Computed values

[HSE06-D3(BJ)//r²SCAN+rVV10] ZnF2(110), reaction Zn* + F* + iPrOH(g) → Zn(OiPr)* + HF(g) at a top Zn atom (originally bonded to 5 F), cell area 1.65 nm² (remark: not checked against measurements): reaction energy of ligand uptake = -0.25 eV
[r²SCAN+rVV10] P21/c Hf0.5Zr0.5O2 co-doped with 12.5% Gd on the cation sublattice and 6.25% F on the anion sublattice, cell and ions relaxed to zero stress, single Hf14Zr14Gd4O60F4 SQS cell (remark: not checked against measurements): ΔE relative to the polar Pca2_1 phase = -26.5 meV per formula unit
[r²SCAN+rVV10] β-Si3N4(0001) with surface densities of 6.0 nm⁻² for NH2 and 6.0 nm⁻² for NH, gain peak (mostly the bend of NH bonded to two Si; the higher in wavenumber of 2 such) in the infrared difference spectrum (after less before, reacting groups only, field normal to the surface, 20 cm-1 line width) of the step Ru(dmbd)(CO)3 → Ru(dmbd)(CO)2* + CO (dmbd = 2,3-dimethylbutadiene), simulation cell of 1.5 nm² (remark: such values missed their lab check in r2SCAN+rVV10; the product may have lower forms): harm. freq. = 1197 1/cm
[r²SCAN] Ru in P6_3/mmc, No. 194, Al-F complex (substitutional Al and off-center substitutional F on two Ru sites), 96-site cell, d_pair = 3.19 Å, site-to-site distance 2.65 Å, no host neighbors in common, CN(F–Ru) = 3: change in relaxation volume upon pair formation = 0.1 Å^3, max. displacement of a matrix atom = 0.06 Å, net Bader charge of aluminum = 1.91 e, closest Al-Ru contact = 2.66 Å, off-centre shift of aluminum relative to its lattice site = 0.05 Å, net Bader charge of fluorine = -0.68 e
[r²SCAN+rVV10] hydroxylated anatase TiO2(001) surface (4.7 terminal OH/nm²), C atom (in C4H11O3Ti; bonded to 3 H and C; one of 2 alike) of the adsorbed product of the step O-Ti(OEt)3* + H2O → O-Ti(OH)(OEt)2* + EtOH (earlier: Ti(OEt)4 monomer binds at O-H and loses OEt as EtOH), at a coverage of 0.78/nm² (remark: the real surface's full reconstruction is left out; the product may have lower forms): carbon–hydrogen bond length = 1.09 Å, r(C-C) = 1.51 Å, height along the surface normal, measured from the adsorbate-free slab's topmost heavy atom = 2.9 Å
[optB88-vdW//rev-vdW-DF2] reaction Al(C2H5)3* → Al(C2H5)2* + C2H5* on Al/Sc-terminated Al3Sc(111) precovered with 2.5 (MeCp) per nm², A = 2.03 nm² (remark: the same calculation in rev-vdW-DF2 missed its lab check on clean surfaces' barriers; the surface itself rearranges; the layer rearranges into a higher form than its reference, and a lower one may exist; may include a further rebuilding of the surface): E_TS − E_IS, with the adsorbed reactant as initial state = 1.19 eV
[r²SCAN] amorphous indium-gallium oxide (1:1 In:Ga), O atom (bonded to 1 In and 2 Ga at 1.82 to 2.22 Å), pristine, quenched model 6 (remark: such values missed their lab check; a learned potential made the glass): ¹⁷O C_Q = 4.79 MHz, η (EFG) = 0.71
[r²SCAN + T-matrix] zinc-blende GaP in F-43m, Y on Ga's site, neutral (remark: not checked against measurements): ν_res, lowest resonant scattering frequency of phonons, sharp or broad, from phase shifts = 1.9 THz
[HSE06 on r²SCAN geometries] amorphous indium-zinc oxide (1:5 In:Zn), O atom (bonded to 4 Zn; 2.47 Å from the defect) at interstitial H (charge -1; as H on metal; nearest metals Zn at 1.7 Å, Zn at 1.7 Å, Zn at 1.7 Å, Zn at 3.3 Å and Zn at 3.4 Å) (remark: such values missed their lab check; a learned potential made the glass; usually not the lowest form at this charge): ¹⁷O C_Q = 1.88 MHz
[DD-PBE0 on HSE06 geometries] AlN, H in an interstitial position adjacent to Al-site Zn, spin-1/2 center with charge +1, near-Cs symmetry: integrated spin density summed over all Al sites = 0.00 electrons, integrated spin density summed over all H sites = 0.00 electrons, integrated spin density summed over all N sites = 0.95 electrons, integrated spin density summed over all Zn sites = 0.06 electrons
[rev-vdW-DF2] reaction Al(C2H5)2(dmap)* → Al(C2H5)(dmap)* + C2H5* on Al/Cu-terminated η2-CuAl(001) (axes b < c < a), dmap: 1-dimethylamino-2-propoxide (remark: this method puts whole depositions too far uphill): energy change of the surface reaction, each species adsorbed on its own = -0.25 eV
[r²SCAN on HSE06 geometries] θ-Al2O3, Al-site Si adjacent to Al-site Mg, charge -1, spin 1/2, on the Al site with 4 O at a mean 1.77 Å and the Al site with 6 O at a mean 1.93 Å, about C1 symmetry, nucleus: Al with 6 O at 1.82 to 2.05 Å, 3.31 Å from the atom with the most spin (remark: this charge is never the stable one; the isotropic part lacks core polarization): a_iso(²⁷Al) = 77.5 MHz, b(²⁷Al) = (A_∥ − A_iso)/2 = 3.59 MHz
[HISS] As vacancy near the interface of pseudomorphic In0.5Ga0.5As on InP(001), 6.6 Å into the In0.5Ga0.5As from interface 1, at a site bonded to 2 Ga + 2 In, Fermi level at the VBM of In0.5Ga0.5As, against grey As (remark: one site in one model; the defect moves or rebonds away from this site; not converged with the cell's size; not checked against measurements): ΔH_f (q = -3) = 6.85 eV
[optB88-vdW//rev-vdW-DF2] N adatom on the Ir(111) surface with an initial CO areal density of 7.8 nm⁻², A = 1.03 nm² (remark: the same calculation in rev-vdW-DF2 missed its lab check on clean surfaces): E_f (vs. NH3(g), H2(g)) = 0.91 eV, change in E_ads with respect to the pristine surface (positive = less strongly bound) = 0.39 eV
[G0W0@ωB97X-D3(BJ)//ωB97X-D3(BJ)] gaseous Ir(C5Me5)(C2H4)2, name: bis(ethylene)(pentamethylcyclopentadienyl)iridium (remark: not checked against measurements): binding energy of occupied level 7, counted from the highest, with levels of like energy grouped = 10.2 eV, binding energy of occupied level 8, counted from the highest, with levels of like energy grouped = 10.2 eV, binding energy of occupied level 9, counted from the highest, with levels of like energy grouped = 11.6 eV, binding energy of occupied level 10, counted from the highest, with levels of like energy grouped = 11.9 eV, binding energy of occupied level 11, counted from the highest, with levels of like energy grouped = 12.3 eV, binding energy of occupied level 12, counted from the highest, with levels of like energy grouped = 13.0 eV
[HSE] Si, substitutional In adjacent to substitutional C, charge 0, spin 1/2, about Cs symmetry, nucleus: Si with 4 Si at 2.34 to 2.36 Å, 3.77 Å from the atom with the most spin, mean of 2 alike (remark: the cell is far too small for this state; the isotropic part lacks core polarization): isotropic HFCC of ²⁹Si = -2.44 MHz, anisotropic ²⁹Si hyperfine constant b (A∥ = a + 2b) = -2.48 MHz